First-principles data

With r2SCAN+rVV10, we obtain for the reaction AlMe2* → AlMe* + Me* (further dissociation; following AlMe3 → AlMe2* + Me*; the grafted Al is bonded to three Co of the surface) on clean Co(0001) (0.84 nm² slab cell) a transition-state interatomic distance of the Al–C bond broken in the reaction of 2.21 angstrom and a lower bound on the magnitude of the imaginary frequency at the transition state of 87 cm^-1.
Calculations on the (223) facet of nickel (space group Fm-3m, No. 225) (miscut from (111), without reconstruction) with PBEsol (remark: not checked against measurements) yield a surface energy of 2.54 J/m². Experimentally, Ni (fcc, Fm-3m) has a mean surface energy of 1.8 J/m².
Calculations on CdI2-type ZnBr2 antiparallel bilayer on the sliding pathway from AbC AcB to AbC BaC (sites labeled bottom to top, uppercase for anions and lowercase for cations) with LDA (remark: not checked against measurements) yield a 2D elastic tensor component C11 of one layer of 46.5 N/m and a 2D elastic tensor component C12 of one layer of 16.4 N/m.
Calculations on tantalum nitride (space group P-6m2, No. 187) (WC-type, uniaxial tension along [2-1-13], other stress components relaxed) with RPBE yield a true stress at 1% elongation of 5.28 GPa, a true stress at 2.5% elongation of 12.5 GPa, a true stress at 5% elongation of 22.6 GPa, a true stress at 7.5% elongation of 30.4 GPa, a true stress at 10% elongation of 36.2 GPa and a true stress at 12.5% elongation of 39.8 GPa.
Calculations on the gas-phase oxygen transfer Ir(EtCp)(CO) + N2O → IrO(EtCp)(CO) + N2 with ωB97X-D3(BJ) yield an entropy change at 298 K and 1 bar from the separated reactants to the singlet activated complex of step 1 of 2 of -176.4 J/(mol K) and a ΔZPE‡ relative to separated reactants (singlet path, step 1 of 2) of 1.4 kJ/mol.
Calculations on the gas-phase addition Mo((CH3)3CN)2(N(CH3)2)2 + HCl → Mo((CH3)3CNH)((CH3)3CN)(N(CH3)2)2Cl with transition-state theory with Eckart tunneling on PW6B95-D3(BJ)//ωB97X-D3(BJ) (remark: not checked against measurements; overstated, as the saddle lies below the reactants; may be far slower at low pressure) yield a common logarithm of the high-pressure limiting rate coefficient in cm³ molecule⁻¹ s⁻¹ at 100 °C of -10.2, a common logarithm of the high-pressure limiting rate coefficient in cm³ molecule⁻¹ s⁻¹ at 200 °C of -10.9, a common logarithm of the high-pressure limiting rate coefficient in cm³ molecule⁻¹ s⁻¹ at 300 °C of -11.4 and a common logarithm of the high-pressure limiting rate coefficient in cm³ molecule⁻¹ s⁻¹ at 400 °C of -11.8.
Calculations on a Ti atom (bonded to 4 I, and to 4 Rh of the surface) of intact adsorbed TiI4 on clean Rh(111) (adsorbed at a surface density of 1.01 × 10¹⁴ per cm²) with r2SCAN ΔSCF on r2SCAN+rVV10 geometries (remark: its lab check passed, but had no case like this; partly dissociated, with a bond stretched by over 18%; its calibration, in a metal, may not carry over; at best metastable, as a reacted form is lower; less sure for a transition metal in a compound) yield an EB(Ti 2p3/2) (EF = 0, calibrated to one experimental line) of 454.48 eV.
With optB88-vdW on rev-vdW-DF2 geometries, we obtain for an ordered monolayer of the alcohol C8H18O (R-OH → RO* + ½ H2, R = octyl) on bare Ta(110) (remark: not checked against measurements; a small difference, which magnifies errors) an energy change per molecule added on taking the packing density from 3.72 to 4.35 per nm² (negative if energy is released) of -3.0 eV and an energy change per molecule added on taking the packing density from 4.35 to 5.21 per nm² (negative if energy is released) of -2.4 eV.
With HSE06, we obtain for a substitutional Ca impurity at the Al site next to a substitutional Ge impurity at the Al site in aluminum nitride (charge -1, spin 1/2, about C1 symmetry, nucleus: Al with 4 N at 1.88 to 1.90 Å, 5.15 Å from the atom with the most spin) (remark: this charge is never the stable one; the isotropic part lacks core polarization) a ²⁷Al isotropic hyperfine coupling constant of 14.6 MHz and a ²⁷Al anisotropic hyperfine constant b (A∥ = a + 2b) of 0.54 MHz.
With r2SCAN on HSE06 geometries, we obtain for interstitial Ir in alpha-alumina (space group R-3c, No. 167) (charge 0, spin 1/2, about C1 symmetry, nucleus: Al with 5 O at 1.80 to 2.02 Å, 2.4 Å from the atom with the most spin) (remark: this charge is never the stable one; the isotropic part lacks core polarization) a ²⁷Al isotropic hyperfine coupling constant of -22.2 MHz and a ²⁷Al anisotropic hyperfine constant b (A∥ = a + 2b) of -0.58 MHz.
Calculations on the gas-phase dissociative electron attachment e⁻ + SnCl2(OiPr) → SnCl(OiPr) + Cl⁻ with CCSD(T)//ωB97X-D3(BJ) (remark: not checked against measurements) yield a thermodynamic energy threshold E_thr at 0 K of -1.79 eV.
With ωB97M-V//ωB97X-D3(BJ), we obtain for gaseous Co(CH3CH(CH3)O)(tmeda)Cl (tmeda: tetramethylethylenediamine) a spin multiplicity M of the ground electronic state of 4.